Computed values

At the HSE level, Au1 Bi3 O7 in C2221, no. 20 shows a calculated minimum vertical gap between the valence and conduction bands of 0.05 eV, a calculated E_gap with SO coupling of 0.10 eV and a calculated minimum vertical band gap in the presence of SOC of 0.10 eV. According to HSE, Cl6 Pu1 U1 in R-3, no. 148 has a calculated bandgap energy of 1.66 eV. According to r²SCAN, C2 Se1 Sn1 Ti4 in P-6m2, no. 187 has a stiffness coefficient c11 of 292 GPa, a stiffness coefficient c12 of 90.9 GPa, a stiffness coefficient c13 of 80.0 GPa, a stiffness coefficient c33 of 303 GPa and a stiffness coefficient c44 of 114 GPa. At the HSE level, BaZnTiSe4 in P4/nbm shows a calculated bandgap energy of 2.63 eV. According to r2SCAN+U shifted to the HSE06 gap, monoclinic bismuth chromite has a photon energy at which the direct absorption coefficient reaches 1 μm⁻¹ of 3.50 eV, a calculated onset energy in excess of the band gap Eg of 0.59 eV, a photon energy at which the direct absorption coefficient reaches 10 μm⁻¹ of 4.07 eV, an absorption coefficient at 589 nm from direct transitions of 0.00 per μm and an ideal solar cell efficiency for a 0.5 μm thick absorber with direct absorption only of 1.3 %. At the r2SCAN with spin–orbit coupling level, Cd4 Mg1 Se5 in R3m, no. 160 shows an electronic band gap at the r2SCAN+SOC level of 1.21 eV. At the r²SCAN level, O9 Os1 P3 in P-1, no. 2 shows a volume of 14.1 Å³ per atom. At the r²SCAN level, Ni2 Rh1 Zn2 in C2/m, no. 12 shows a volume of 12.2 Å³ per atom. At the r²SCAN level, MgPt12In3 in P4/mmm shows a plasma frequency ωp of 4.47 eV, a √⟨v_F²⟩ of 3.93 ×10⁵ m/s, a ρ·λ of 10.7 ×10⁻¹⁶ Ω m², a minimum plasma frequency of 3.82 eV, a maximum Drude plasma frequency of 4.77 eV and a ρ × λ (best axis) of 9.38 ×10⁻¹⁶ Ω m². At the HSE level, C16H11BrO in Pc shows a calculated bandgap energy of 2.79 eV. At the r²SCAN level, Ir2 La8 Pt1 Ru1 in P2/m, no. 10 shows a crystallographic density Dx of 7.36 g cm⁻³. According to r²SCAN, C1 Ge2 La2 Os2 in C2/m, no. 12 has a R at λ = 450 nm of 42 %, a R at λ = 550 nm of 43 %, a R at λ = 633 nm of 44 % and a R at λ = 650 nm of 44 %. At the r2SCAN+rVV10 level, Ag3 Br8 Na4 in C2/m, no. 12 shows a nearest-neighbour bond length d(Ag–Br) of 2.71 angstrom and a nearest-neighbour bond length d(Na–Br) of 2.81 angstrom. According to r²SCAN, Cs2OsH7 in C2/c has a magnitude of the spin contribution to the osmium magnetic moment in the presence of SOC of 0.23 μB. According to r2SCAN+U+rVV10, Bi1 Cl6 Mn1 Rb1 in P-31c, no. 163 has a magnitude of the Bi quadrupole coupling constant of 20.3 MHz, a highest Bi NQR frequency of 3.39 MHz, a manganese electric field gradient (Vzz) of -0.23 ×10²¹ V/m², a (Vxx − Vyy)/Vzz at the Mn site of 0.00, a magnitude of the Mn quadrupole coupling constant of 1.87 MHz and a highest Mn NQR frequency of 0.562 MHz. According to r2SCAN+rVV10, Ag3 Ba2 Bi4 Zn1 in P-4m2, no. 115 has a formation enthalpy of -0.47 eV/atom. At the r2SCAN shifted to the HSE06 gap level, Na1 S7 Si1 Y3 in P63, no. 173 shows a real part of the refractive index at 589 nm with the electric field perpendicular to c of 2.58 and a n (E ∥ c, λ = 589 nm) of 2.61. At the r²SCAN level, Co1 Cu1 K1 Se3 in P21/m, no. 11 shows a real part of the dielectric function at 633 nm of 7.6 and an imaginary part of the dielectric constant at a wavelength of 633 nm of 12. At the r2SCAN+rVV10 level, Ag3 Br8 Zr1 in R-3m, no. 166 shows a resistivity × MFP, worst axis of 153 ×10⁻¹⁶ Ω m² and a charge-current spin polarization Pj of -98 %. At the r2SCAN+U level, F7 O1 V3 in C2221, no. 20 shows a magnetisation μ0M of 0.48 T. At the r²SCAN level, Ga1 Nd3 Ni1 S7 in P63, no. 173 shows a total magnetic moment without the 4f contribution of 0.00 μB per formula unit. At the r²SCAN level, B6 Ti3 V2 in Cmmm, no. 65 shows a stiffness coefficient c11 of 595 GPa, a stiffness coefficient c12 of 79.4 GPa, a stiffness coefficient c13 of 119 GPa, a stiffness coefficient c22 of 559 GPa, a stiffness coefficient c23 of 131 GPa and a stiffness coefficient c33 of 454 GPa. According to r²SCAN, Rh4 Sb1 in I4/m, no. 87 has an unscreened free-electron (Drude) plasma energy of 3.55 eV, a smallest principal value of unscreened ħω_p of 3.33 eV, an energy of the lowest plasmon mode of 22.81 eV, a plasmonic figure of merit −ε′/ε″ at 633 nm of 0.56, a fraction of incident sunlight absorbed by an opaque specimen of 30 % and a T_lum (film thickness 10 nm) of 16 %. At the r²SCAN level, Ir1 Mg1 Sc1 in I4mm, no. 107 shows a resistivity × MFP, worst axis of 348 ×10⁻¹⁶ Ω m². According to r²SCAN, Au4 Bi1 In2 Sn1 in Fmmm, no. 69 has a color coordinate L* of 92, a colour parameter a* of -2, a CIELAB b* (+ yellow, − blue) of -1 and a C* value in CIELAB color space of 3. At the r2SCAN+U level, B2 O4 V1 in C2/c, no. 15 shows a vanadium electric field gradient (Vzz) of -0.89 ×10²¹ V/m², a (Vxx − Vyy)/Vzz at the V site of 0.75, a magnitude of the V quadrupole coupling constant of 1.12 MHz, a highest V NQR frequency of 0.225 MHz, a boron electric field gradient (Vzz) of -0.61 ×10²¹ V/m² and a (Vxx − Vyy)/Vzz at the B site of 0.70. At the r²SCAN level, Ir1 N1 Pd1 Sr2 in P4/mmm, no. 123 shows an imaginary part of the interband dielectric function at 3 eV of 7.2 and an imaginary part of the interband dielectric function at 5 eV of 3.3. At the r2SCAN+rVV10 level, C7H3NO4Pb in P21/c, no. 14 shows a nearest-neighbour bond length d(C–H) of 1.08 angstrom, a nearest-neighbour bond length d(C–O) of 1.24 angstrom, a nearest-neighbour bond length d(C–N) of 1.33 angstrom and a nearest-neighbour bond length d(Pb–O) of 2.42 angstrom. At the r²SCAN level, Al3 Ca2 Ga1 in Pmm2, no. 25 shows a shear elastic modulus of 35.8 GPa, a modulus of elasticity of 84.5 GPa, a Poisson's ratio ν of 0.18, a crystallographic density Dx of 2.80 g cm⁻³, a K of 32.5 GPa and an elastic anisotropy (universal index) of 3.5. According to r²SCAN, As1 Cs1 Mg1 O4 in R-3, no. 148 has a volume of 16.7 Å³ per atom. According to r²SCAN, Al2 Ir1 Pd1 Sn2 Y3 in Amm2, no. 38 has an unscreened free-electron (Drude) plasma energy of 3.06 eV, a smallest principal value of unscreened ħω_p of 2.74 eV, an energy of the lowest plasmon mode of 14.33 eV, a fraction of incident sunlight absorbed by an opaque specimen of 50 %, a T_lum (film thickness 10 nm) of 26 % and an energy width ΔE of the hyperbolic window of 0.00 eV. At the r2SCAN+rVV10 level, Br8 Cs1 H2 V1 in P-1, no. 2 shows an energy above the hull (EAH) of 38 meV per atom, a cohesive energy (E_coh) of 2.67 eV/atom and a crystallographic density Dx of 4.14 g cm⁻³.